Ca5Ni2As [I4/mcm] by r²SCAN -> electrons per atom (filled shells, Ni 3d) 9.1, band centre from the Fermi level (filled shells, Ni 3d) -1.49 eV, electrons per atom (filled shells, As 4s) 1.8, band centre from the Fermi level (filled shells, As 4s) -10.72 eV, electrons per atom (filled shells, As 4p) 4.9, band centre from the Fermi level (filled shells, As 4p) -2.73 eV
NbPd2Te3 [P21/m] by r²SCAN+rVV10 -> electrons per atom (filled shells, Pd 4d) 9.3, band centre from the Fermi level (filled shells, Pd 4d) -3.24 eV, electrons per atom (filled shells, Nb 4d) 4.2, band centre from the Fermi level (filled shells, Nb 4d) -2.56 eV, electrons per atom (filled shells, Te 5s) 1.8, band centre from the Fermi level (filled shells, Te 5s) -11.42 eV
MnPd5Sn [P4/mmm] by r²SCAN -> electrons per atom (filled shells, Sn 5p) 2.5, band centre from the Fermi level (filled shells, Sn 5p) -3.35 eV
Sr7Al13 [P-3m1] by r²SCAN -> electrons per atom (filled shells, Al 3p) 2.5, band centre from the Fermi level (filled shells, Al 3p) -2.45 eV
BaU2O7 [I41/amd] by r²SCAN -> electrons per atom (filled shells, O 2p) 4.5, band centre from the valence band top (filled shells, O 2p) -2.21 eV
CaLaAu2 [Amm2] by r²SCAN -> electrons per atom (filled shells, La 5d) 2.4, band centre from the Fermi level (filled shells, La 5d) -2.30 eV, electrons per atom (filled shells, La 4f) 0.2, band centre from the Fermi level (filled shells, La 4f) -2.40 eV, electrons per atom (filled shells, Au 5d) 9.7, band centre from the Fermi level (filled shells, Au 5d) -4.90 eV
KAu2PuBr8 [P-1] by r²SCAN+rVV10 -> electrons per atom (filled shells, K 3p) 6.0, band centre from the valence band top (filled shells, K 3p) -12.38 eV, electrons per atom (filled shells, Au 5d) 9.6, band centre from the valence band top (filled shells, Au 5d) -2.61 eV, electrons per atom (filled shells, Pu 6d) 2.3, electrons per atom (filled shells, Pu 5f) 5.0
ZnBeSe2 [Pna21] by r²SCAN -> electrons per atom (filled shells, Zn 3d) 10, band centre from the valence band top (filled shells, Zn 3d) -6.41 eV, electrons per atom (filled shells, Se 4p) 4.8, band centre from the valence band top (filled shells, Se 4p) -2.63 eV
ErZnAl [P63/mmc] by r²SCAN -> electrons per atom (filled shells, Er 5d) 2.4, band centre from the Fermi level (filled shells, Er 5d) -2.04 eV, electrons per atom (filled shells, Zn 3d) 9.9, band centre from the Fermi level (filled shells, Zn 3d) -7.37 eV, electrons per atom (filled shells, Al 3p) 2.8, band centre from the Fermi level (filled shells, Al 3p) -2.19 eV
Ca3Ag5 [P-62m] by r²SCAN -> electrons per atom (filled shells, Ag 4d) 9.9, band centre from the Fermi level (filled shells, Ag 4d) -5.06 eV
MnTi(PO4)2 [P21/m] by r²SCAN+U -> electrons per atom (filled shells, O 2p) 5.0, band centre from the valence band top (filled shells, O 2p) -4.35 eV
Fe3Rh2Pt [P4/mmm] by r²SCAN -> electrons per atom (filled shells, Fe 3d) 6.4, band centre from the Fermi level (filled shells, Fe 3d) -3.81 eV, electrons per atom (filled shells, Rh 4d) 8.4, band centre from the Fermi level (filled shells, Rh 4d) -3.02 eV, electrons per atom (filled shells, Pt 5d) 9.1, band centre from the Fermi level (filled shells, Pt 5d) -4.01 eV
HgH2SeBr2 [Cmc21] by r²SCAN+rVV10 -> electrons per atom (filled shells, Hg 5d) 10, band centre from the valence band top (filled shells, Hg 5d) -5.72 eV, electrons per atom (filled shells, H 1s) 0.6, band centre from the valence band top (filled shells, H 1s) -4.90 eV, electrons per atom (filled shells, Se 4p) 4.2, band centre from the valence band top (filled shells, Se 4p) -3.42 eV
LiInThCl6 [P-31c] by r²SCAN+rVV10 -> electrons per atom (filled shells, Cl 3p) 5.4, band centre from the valence band top (filled shells, Cl 3p) -2.80 eV
Cs2BaI4 [C2/m] by r²SCAN+rVV10 -> electrons per atom (filled shells, Cs 5p) 6.0, band centre from the valence band top (filled shells, Cs 5p) -7.39 eV, electrons per atom (filled shells, Ba 5p) 6.0, band centre from the valence band top (filled shells, Ba 5p) -12.15 eV, electrons per atom (filled shells, I 5p) 5.7, band centre from the valence band top (filled shells, I 5p) -0.96 eV
RaUSi2O8 [Cmcm] by r²SCAN -> electrons per atom (filled shells, O 2p) 4.9, band centre from the valence band top (filled shells, O 2p) -2.29 eV
AuSbSe [Pca21] by r²SCAN+rVV10 -> electrons per atom (filled shells, Au 5d) 9.5, band centre from the valence band top (filled shells, Au 5d) -4.63 eV, electrons per atom (filled shells, Sb 5s) 1.8, band centre from the valence band top (filled shells, Sb 5s) -8.98 eV, electrons per atom (filled shells, Sb 5p) 3.1, band centre from the valence band top (filled shells, Sb 5p) -3.25 eV
C7H12AgBrN2O7S [P-1] by r²SCAN+rVV10 -> electrons per atom (filled shells, Ag 4d) 9.8, band centre from the valence band top (filled shells, Ag 4d) -1.78 eV, electrons per atom (filled shells, C 2p) 2.5, band centre from the valence band top (filled shells, C 2p) -5.50 eV, electrons per atom (filled shells, O 2p) 4.8, band centre from the valence band top (filled shells, O 2p) -4.26 eV
ScRuIn [I4mm] by r²SCAN -> electrons per atom (filled shells, Sc 3d) 1.8, band centre from the valence band top (filled shells, Sc 3d) -2.13 eV, electrons per atom (filled shells, Ru 4d) 7.5, band centre from the valence band top (filled shells, Ru 4d) -2.13 eV, electrons per atom (filled shells, In 5s) 1.1, band centre from the valence band top (filled shells, In 5s) -6.33 eV
Mn2FeSi [I4/mmm] by r²SCAN -> electrons per atom (filled shells, Mn 3d) 5.7, band centre from the Fermi level (filled shells, Mn 3d) -3.02 eV, electrons per atom (filled shells, Fe 3d) 7.1, band centre from the Fermi level (filled shells, Fe 3d) -2.03 eV, electrons per atom (filled shells, Si 3p) 3.3, band centre from the Fermi level (filled shells, Si 3p) -4.42 eV
Co21Ga2B6 [Fm-3m] by r²SCAN -> electrons per atom (filled shells, B 2p) 2.8, band centre from the Fermi level (filled shells, B 2p) -4.66 eV
Nb2RuAu [P4/mmm] by r²SCAN -> electrons per atom (filled shells, Nb 4d) 4.2, band centre from the Fermi level (filled shells, Nb 4d) -2.27 eV, electrons per atom (filled shells, Ru 4d) 7.3, band centre from the Fermi level (filled shells, Ru 4d) -2.31 eV, electrons per atom (filled shells, Au 5d) 9.4, band centre from the Fermi level (filled shells, Au 5d) -5.69 eV
MgSc2HfS6 [R3] by r²SCAN -> electrons per atom (filled shells, Sc 3d) 1.6, electrons per atom (filled shells, Hf 5d) 2.5, electrons per atom (filled shells, S 3p) 4.9, band centre from the valence band top (filled shells, S 3p) -2.16 eV
Ba9Ca3Mo4N16 [P21] by r²SCAN -> electrons per atom (filled shells, Ba 5p) 5.9, band centre from the valence band top (filled shells, Ba 5p) -11.84 eV, electrons per atom (filled shells, Mo 4d) 4.1, band centre from the valence band top (filled shells, Mo 4d) -2.97 eV, electrons per atom (filled shells, N 2p) 4.4, band centre from the valence band top (filled shells, N 2p) -1.48 eV